When LiRh<sub>3</sub> (Imm2, orthorhombic) (biaxially strained by -1.6% in the (100) plane) is calculated with DFT-PBE, the largest Rh–ligand distance in the first coordination shell is 2.707 Å and the perpendicular strain ε<sub>⊥</sub> along the (100) normal is 1.059 %.
We ran DFT-PBEsol on IrRhCo<sub>2</sub> (Cm, monoclinic) (+1% strain applied along the [010] axis) and found that its largest Rh–ligand distance in the first coordination shell is 2.649 Å and its mean strain normal to the load axis is -0.242 %.